First-principles data

CaBaZr2O6 in P4mm, no. 99 by rigid-ion Morse (force field) (remark: doubtful) → C44 65.71 GPa, Hill-averaged Poisson ratio 0.273, vL (polycrystal) 7.708 km/s, transverse wave speed cT in a polycrystalline solid 4.307 km/s, θD from the mean sound velocity 586.8 K
ThIrIn in P-62m, no. 189 by MACE-MPA-0 (machine-learned potential) → C44 52.37 GPa, Hill-averaged Poisson ratio 0.357, vL (polycrystal) 3.667 km/s, transverse wave speed cT in a polycrystalline solid 1.731 km/s, θD from the mean sound velocity 204.3 K
ZnHgS2 in P3m1, on the lattice of CdHgS2 by PBE → C44 18.75 GPa, Hill-averaged Poisson ratio 0.236, vL (polycrystal) 3.297 km/s, transverse wave speed cT in a polycrystalline solid 1.938 km/s, θD from the mean sound velocity 214.4 K
Ge3Si3N8 in R-3m, no. 166 by SevenNet-0 (machine-learned potential) → C44 134.8 GPa, Hill-averaged Poisson ratio 0.259, HV (empirical estimate) 23.17 GPa, vL (polycrystal) 9.477 km/s, transverse wave speed cT in a polycrystalline solid 5.408 km/s, θD from the mean sound velocity 848.9 K
CaAl2Si2-type BaCd2As2 by PET-OMAD-S (machine-learned potential) → C44 23.51 GPa, Hill-averaged Poisson ratio 0.266, vL (polycrystal) 3.585 km/s, transverse wave speed cT in a polycrystalline solid 2.023 km/s, θD from the mean sound velocity 223.9 K
Cu3Au-type TiZn3 by PBEsol → C44 85.11 GPa, Hill-averaged Poisson ratio 0.311, vL (polycrystal) 5.048 km/s, transverse wave speed cT in a polycrystalline solid 2.646 km/s, θD from the mean sound velocity 362.4 K
Pt2CoNiSi8 in R3m, no. 160 by SevenNet-l3i5 (machine-learned potential) → C44 13.13 GPa
InAlN2 in P3m1, on the lattice of ScAlN2 by MACE-MPA-0 (machine-learned potential) → C44 38.06 GPa, Hill-averaged Poisson ratio 0.367, vL (polycrystal) 6.744 km/s, transverse wave speed cT in a polycrystalline solid 3.087 km/s, θD from the mean sound velocity 446.2 K
ScTaPd2Pb2 in R3m by PET-OMat-S (machine-learned potential) → C44 33.97 GPa
InTaC2 in P63mc by PET-OMAD-S (machine-learned potential) → C44 39.87 GPa, Hill-averaged Poisson ratio 0.364, vL (polycrystal) 4.845 km/s, transverse wave speed cT in a polycrystalline solid 2.239 km/s, θD from the mean sound velocity 304.0 K
Sc4Te in P-42_1c, no. 114 by PET-OMat-S (machine-learned potential) → C44 29.44 GPa, Hill-averaged Poisson ratio 0.268, vL (polycrystal) 4.889 km/s, transverse wave speed cT in a polycrystalline solid 2.753 km/s, θD from the mean sound velocity 311.9 K
ZrSiS in P4/nmm, no. 129 by r2SCAN → C44 91.36 GPa, Hill-averaged Poisson ratio 0.213, vL (polycrystal) 7.270 km/s, transverse wave speed cT in a polycrystalline solid 4.389 km/s, θD from the mean sound velocity 560.8 K
Fe3TeO6 in R3, no. 146 by SevenNet-l3i5 (machine-learned potential) → C44 22.52 GPa, Hill-averaged Poisson ratio 0.343, vL (polycrystal) 4.806 km/s, transverse wave speed cT in a polycrystalline solid 2.347 km/s, θD from the mean sound velocity 346.3 K
HfNb2CN2 in P-3m1, no. 164 by PET-OMat-S (machine-learned potential) → C44 152.3 GPa, Hill-averaged Poisson ratio 0.272, vL (polycrystal) 6.402 km/s, transverse wave speed cT in a polycrystalline solid 3.580 km/s, θD from the mean sound velocity 526.0 K
FeZrO3 in R3c, no. 161 by SevenNet-0 (machine-learned potential) → C44 45.60 GPa, Hill-averaged Poisson ratio 0.352, vL (polycrystal) 6.098 km/s, transverse wave speed cT in a polycrystalline solid 2.913 km/s, θD from the mean sound velocity 422.2 K
AlBAs2 in R3m, on the lattice of AlBP2 by SevenNet-l3i5 (machine-learned potential) → C44 23.66 GPa, Hill-averaged Poisson ratio 0.385, vL (polycrystal) 5.632 km/s, transverse wave speed cT in a polycrystalline solid 2.434 km/s, θD from the mean sound velocity 328.0 K